Calculated properties

Compound & Space group & Theory & Result \\
\hline
ordered Zr0.5Ti0.5Mo7 & Cmmm & DFT (r2SCAN) & interband contribution to ε2 at 3 eV 23; interband contribution to ε2 at 5 eV 17 \\
Y2CuGe3 & Pmm2 & DFT (r2SCAN) & interband contribution to ε2 at 0.5 eV 25; interband contribution to ε2 at 0.75 eV 21; interband contribution to ε2 at 1 eV 24; interband contribution to ε2 at 1.25 eV 32; interband contribution to ε2 at 1.5 eV 23; interband contribution to ε2 at 2 eV 22 \\
Hf4C2TeS & P-6m2 & DFT (r2SCAN) & interband contribution to ε2 at 0.5 eV 43; interband contribution to ε2 at 0.75 eV 35; interband contribution to ε2 at 1 eV 31; interband contribution to ε2 at 1.25 eV 29; interband contribution to ε2 at 1.5 eV 25; interband contribution to ε2 at 2 eV 13 \\
Sc2RhGe2 & P4/mbm & DFT (r2SCAN) & interband contribution to ε2 at 0.5 eV 26; interband contribution to ε2 at 0.75 eV 19; interband contribution to ε2 at 1 eV 19; interband contribution to ε2 at 1.25 eV 18; interband contribution to ε2 at 1.5 eV 14; interband contribution to ε2 at 2 eV 16 \\
GaNbS2 & P-6m2 & DFT (r2SCAN) & interband contribution to ε2 at 3 eV 12; interband contribution to ε2 at 5 eV 12 \\
BaMgIn6 & P4/mmm & DFT (r2SCAN) & interband contribution to ε2 at 3 eV 12; interband contribution to ε2 at 5 eV 3.0 \\
La4RuPt & C2/c & DFT (r2SCAN) & interband contribution to ε2 at 0.5 eV 73; interband contribution to ε2 at 0.75 eV 36; interband contribution to ε2 at 1 eV 29; interband contribution to ε2 at 1.25 eV 19; interband contribution to ε2 at 1.5 eV 16; interband contribution to ε2 at 2 eV 15 \\
Sr2Au3Ga6 & P-62m & DFT (r2SCAN) & interband contribution to ε2 at 0.5 eV 63; interband contribution to ε2 at 0.75 eV 59; interband contribution to ε2 at 1 eV 60; interband contribution to ε2 at 1.25 eV 38; interband contribution to ε2 at 1.5 eV 22; interband contribution to ε2 at 2 eV 17 \\